| Crystal | Symmetry | System | Method | Remark | Result |
|---|---|---|---|---|---|
| ordered Hf0.5Zr0.5O2 | Cmmm | W incorporated on the Hf sublattice | DD-RSH-CAM | - | emission linewidth at 300 K for hole capture by the +1 charge state 0.79 eV |
| sinoite (Si2ON2) | - | Mo incorporated on the Si sublattice | DD-RSH-CAM | - | luminescence band width at 300 K for capture of an electron by the defect with charge +1 0.81 eV |
| CuAu-I Ga0.5Al0.5As | - | Mo incorporated on the Ga sublattice, ordered phase of the alloy | DD-RSH-CAM | - | luminescence band width at 300 K for capture of an electron by the defect with charge +1 0.26 eV |
| 3C-SiC | - | Be incorporated on the C sublattice | HSE06 | a charge may not be stable | emission linewidth at 300 K for hole capture by the 0 charge state 0.45 eV |
| CaF2 | Fm-3m | Si incorporated on the Ca sublattice | DD-RSH-CAM | - | emission linewidth at 300 K for hole capture by the -1 charge state 0.93 eV |
| ordered Ga0.125Al0.875N | Cm | Cr incorporated on the Al sublattice, ordered alloy, Wyckoff position 4b, coordinated by 4 N at an average distance of 1.89 Å | HSE06 | this method missed its lab check on levels | luminescence band width at 300 K for capture of an electron by the defect with charge +1 0.69 eV |
| diamond (C) | - | H at an interstitial site | HSE06 | not checked against measurements | luminescence band width at 300 K for capture of an electron by the defect with charge +1 0.89 eV |
| bixbyite Y2O3 | - | W at an interstitial site | DD-RSH-CAM | a lower state may be missing; this method missed its lab check on levels | luminescence band width at 300 K for capture of an electron by the defect with charge +4 0.74 eV |
| tetragonal BaTiO3 | P4mm | Ge incorporated on the Ba sublattice | DD-RSH-CAM | the perfect host is probably unstable at 0 K; a charge may not be stable | emission linewidth at 300 K for hole capture by the +1 charge state 0.74 eV |
| HfSiO4 | I41/amd | C on O's site | HSE06 | - | luminescence band width at 300 K for capture of an electron by the defect with charge 0 0.74 eV |
| zinc-blende InP | - | Mo at an interstitial site | HSE06 | a lower state may be missing; this method missed its lab check on levels | luminescence band width at 300 K for capture of an electron by the defect with charge +2 0.28 eV |
| β-Ga2O3 | C2/m | W incorporated on the Ga sublattice, 4i lattice site, nearest-neighbour shell of 6 O atoms, mean separation 2.00 Å | HSE06 | - | luminescence band width at 300 K for capture of an electron by the defect with charge +3 0.73 eV |
| cubic ZnTe | - | Ru at an interstitial site | HSE06 | a lower state may be missing; this method missed its lab check on levels | luminescence band width at 300 K for capture of an electron by the defect with charge +1 0.32 eV |
| wurtzite ZnO | P63mc | Ar at an interstitial site | DD-RSH-CAM | a lower state may be missing; the carriers may be the host's own; this method missed its lab check on levels | luminescence band width at 300 K for capture of an electron by the defect with charge +1 0.69 eV |
| ordered ZnSe0.25S0.75 | P-43m | As incorporated on the Se sublattice, ordered phase of the alloy | HSE06 | not checked against measurements | luminescence band width at 300 K for capture of an electron by the defect with charge 0 0.39 eV |
| c-BAs | - | W at an interstitial site | HSE06 | a lower state may be missing; this method missed its lab check on levels | luminescence band width at 300 K for capture of an electron by the defect with charge +1 0.20 eV |
| ordered In0.125Al0.875N | Cm | Bi incorporated on the In sublattice, ordered phase of the alloy | DD-RSH-CAM | - | luminescence band width at 300 K for capture of an electron by the defect with charge +2 0.65 eV |
| diamond cubic Si | Fd-3m | substitutional Ni | DD-RSH-CAM | this method missed its lab check on levels | luminescence band width at 300 K for capture of an electron by the defect with charge 0 0.22 eV |
| B-Ta2O5 | C2/c | Sb incorporated on the Ta sublattice | HSE06 | - | luminescence band width at 300 K for capture of an electron by the defect with charge +1 0.75 eV |
| cristobalite-like GeSe2 | I-42d | Sb incorporated on the Se sublattice | DD-RSH-CAM | this method missed its lab check on levels | emission linewidth at 300 K for hole capture by the -1 charge state 0.27 eV |
| zircon (ZrSiO4) | - | Ir incorporated on the Zr sublattice | HSE06 | - | luminescence band width at 300 K for capture of an electron by the defect with charge 0 0.67 eV |
| wurtzite BeO | P63mc | Ta incorporated on the Be sublattice | HSE06 | - | luminescence band width at 300 K for capture of an electron by the defect with charge +2 0.85 eV |
| α-AlF3 | R-3c | Cr at an interstitial site | DD-RSH-CAM | a lower state may be missing; this method missed its lab check on levels | emission linewidth at 300 K for hole capture by the +1 charge state 0.86 eV |
| ZnInGaO4 | R3m | Na incorporated on the Zn sublattice | HSE06 | a lower state may be missing; not checked against measurements | luminescence band width at 300 K for capture of an electron by the defect with charge 0 0.64 eV |